DFT results

r2SCAN meta-GGA gives a neutral missing S atom (VS) in K3LiMgNiAs2S2 (P2221, No. 17) (S-rich) an E_form of 4.57 eV. r2SCAN meta-GGA gives a neutral missing N atom (VN) in ScHf5N5 (C2/m, No. 12) (N-rich) an E_form of 4.00 eV. r²SCAN+rVV10 gives a neutral missing S atom (VS) in LaBiO2S (I4mm, No. 107) (S-rich) an E_form of 3.76 eV. r²SCAN+rVV10 predicts that a neutral missing Te atom (VTe) in NaSr4GaAs2Te3 (C2/c, No. 15) (Te-rich) has an E_form of 4.51 eV. r2SCAN meta-GGA predicts that a neutral missing O atom (VO) in double perovskite Sr2DySbO6 (O-rich) has an E_form of 4.86 eV. r2SCAN meta-GGA predicts that a neutral missing In atom (VIn) in InZr2N2 (R3m, No. 160) (In-rich) has an E_form of 1.44 eV. r2SCAN meta-GGA gives a neutral missing Cd atom (VCd) in Cd2Zn2PSeSBr (P2221, No. 17) (Cd-rich) an E_form of 2.32 eV. r2SCAN meta-GGA gives a neutral missing Sc atom (VSc) in Sc4AlN3 (Cmcm, No. 63) (Sc-rich) an E_form of 3.18 eV. r2SCAN meta-GGA predicts that a neutral missing N atom (VN) in Zr36Cd15In3N19 (P3m1, No. 156) (N-rich) has an E_form of 0.53 eV. r²SCAN+rVV10 gives a neutral missing Bi atom (VBi) in Bi4MgS7 (C2/m, No. 12) (Bi-rich) an E_form of 2.89 eV. r²SCAN+U predicts that a neutral missing O atom (VO) in Mg3CoO4 (Pm-3m, No. 221) (O-rich) has an E_form of 6.35 eV. r2SCAN meta-GGA predicts that a neutral missing Ni atom (VNi) in NiHf6Te8 (R-3, No. 148) (Ni-rich) has an E_form of 0.74 eV. r2SCAN meta-GGA gives a neutral missing Ag atom (VAg) in Ag7Cr4O16 (R-3m, No. 166) (Ag-rich) an E_form of 1.06 eV. r2SCAN meta-GGA gives a neutral missing Ta atom (VTa) in Mn3FeTa2N6 (P21, No. 4) (Ta-rich) an E_form of 4.56 eV. r2SCAN meta-GGA gives a neutral O vacancy in Mg2GeO4 (P4122) (O-rich) an E_form of 5.78 eV. r2SCAN meta-GGA predicts that a neutral Te vacancy in Sc2SiTe (R-3m) (Te-rich) has an E_form of 3.50 eV.